{"formula": "orthorhombic MoTiNb2", "sg": "Cmm2", "xc": "DFT-HSE06", "remark": "doubtful: it includes the strain energy of another functional's geometry", "formation energy [eV/atom]": 0.00}
{"formula": "orthorhombic Nb3HfCN3", "sg": "Amm2", "xc": "r2SCAN+SOC", "remark": "doubtful: it includes the strain energy of another functional's geometry", "formation energy [eV/atom]": -1.24}
{"formula": "monoclinic ordered Pb2SnS1.5Se1.5", "sg": "C2/m", "xc": "r2SCAN+rVV10", "remark": "doubtful: it includes the strain energy of another functional's geometry", "formation energy [eV/atom]": -0.62}
{"formula": "hexagonal LaSi2", "sg": "P6/mmm", "xc": "AM05", "remark": "doubtful: it includes the strain energy of another functional's geometry", "formation energy [eV/atom]": -0.70, "lab value": "LaSi2 (I41/amd): formation enthalpy = -183 kJ/mol (298 K)"}
{"formula": "rhombohedral RbNCO", "sg": "R3m", "xc": "DFT-r2SCAN", "formation energy [eV/atom]": -1.10}
{"formula": "spinel Zr3N4", "xc": "DFT-PBEsol", "formation energy [eV/atom]": -1.62}
{"formula": "Cu2MoBr6", "sg": "R-3", "xc": "r2SCAN+rVV10", "formation energy [eV/atom]": -0.74}
{"formula": "orthorhombic ZnRh2Ta", "sg": "Pmmm", "xc": "DFT-PBEsol", "formation energy [eV/atom]": -0.54}
{"formula": "tetragonal AlZrC2", "sg": "P4/mmm", "xc": "r2SCAN-L", "formation energy [eV/atom]": -0.10}
{"formula": "monoclinic AlAuS2", "sg": "P2/c", "xc": "DFT-HSE06", "formation energy [eV/atom]": -0.79}
{"formula": "orthorhombic Al2NiIr2Zr3Mg", "sg": "Amm2", "xc": "DFT-HSE06", "remark": "doubtful: it relaxed to a cell whose proportions differ from the given one's by over 8%", "formation energy [eV/atom]": -0.82}
{"formula": "Fe2SiGe", "sg": "P4/mmm", "xc": "DFT-HSE06", "formation energy [eV/atom]": 0.35}
{"formula": "La3C2", "sg": "P-3m1", "xc": "rev-vdW-DF2", "formation energy [eV/atom]": -0.13}
{"formula": "tetragonal SnZnAgNaS4", "sg": "I-4", "xc": "DFT (LDA)", "formation energy [eV/atom]": -0.66}
{"formula": "NaYS2", "sg": "I41/amd", "xc": "optB88-vdW", "formation energy [eV/atom]": -2.10}
{"formula": "monoclinic Pt2SnS2Se4", "sg": "C2", "xc": "r2SCAN+rVV10", "formation energy [eV/atom]": -0.49}
{"formula": "orthorhombic Cu2SbTe", "sg": "Amm2", "xc": "MACE-MPA-0 (machine-learned potential)", "formation energy [eV/atom]": 0.02}
{"formula": "Y2CuAl", "sg": "P4/mmm", "xc": "DFT (LDA)", "formation energy [eV/atom]": -0.34}
{"formula": "InCoCu2Sn8", "sg": "I4/mmm", "xc": "MACE-MPA-0 (machine-learned potential)", "formation energy [eV/atom]": 0.06}
{"formula": "tetragonal Fr2PI4Br", "sg": "I4mm", "xc": "r2SCAN+D3(BJ)-ATM", "formation energy [eV/atom]": -1.17}
{"formula": "orthorhombic ZnAg2GeS2Te2", "sg": "Fmm2", "xc": "DFT-PBEsol", "formation energy [eV/atom]": -0.19}
{"formula": "tetragonal Pt5Ti3", "sg": "P4/mmm", "xc": "SevenNet-l3i5 (machine-learned potential)", "formation energy [eV/atom]": -0.93}
{"formula": "cubic ScLiRb2F6", "sg": "Fm-3m", "xc": "DFT-PBEsol", "formation energy [eV/atom]": -3.35}
{"formula": "rhombohedral PbB2HfSe6", "sg": "R-3", "xc": "MACE-MPA-0 (machine-learned potential)", "formation energy [eV/atom]": -0.44}
{"formula": "orthorhombic Zn3Pd2NiSc6", "sg": "Cmmm", "xc": "DFT-r2SCAN", "formation energy [eV/atom]": -0.60}
{"formula": "tetragonal Pt2YCa", "sg": "P4/mmm", "xc": "DFT (LDA)", "remark": "doubtful: it includes the strain energy of another functional's geometry", "formation energy [eV/atom]": -1.05}
{"formula": "rhombohedral RuCu2Br6", "sg": "R-3", "xc": "TM", "remark": "doubtful: it includes the strain energy of another functional's geometry", "formation energy [eV/atom]": -0.45}
{"formula": "tetragonal GaAgCl4", "sg": "I-4", "xc": "MS2", "remark": "doubtful: it includes the strain energy of another functional's geometry", "formation energy [eV/atom]": -0.95}
{"formula": "Zr3RuPd2Al3", "sg": "P-62m", "xc": "optB88-vdW", "formation energy [eV/atom]": -0.72}
{"formula": "YNi2Al", "sg": "P63/mmc", "xc": "MACE-MPA-0 (machine-learned potential)", "formation energy [eV/atom]": -0.58}
{"formula": "trigonal TiAu2F6", "sg": "P-31m", "xc": "AM05", "formation energy [eV/atom]": -1.99}
{"formula": "HgSiF6", "sg": "R-3", "xc": "RPA@r2SCAN", "remark": "doubtful: it includes the strain energy of another functional's geometry", "formation energy [eV/atom]": -2.65}